First-principles data

According to r2SCAN+U+rVV10, Cr3SeI6Br (space group P3m1, No. 156) has a Curie temperature T_C of 81 K, a mean-field transition temperature T_MF of 342 K, a Θ_CW of 342 K and an energy span of the magnon dispersion of 88 meV. At the r2SCAN shifted to the HSE06 gap level, TcBiBa2O6 (space group I4/m, No. 87) shows a n_o(589 nm) of 2.80 and a refractive index along the c axis at 589 nm of 2.74.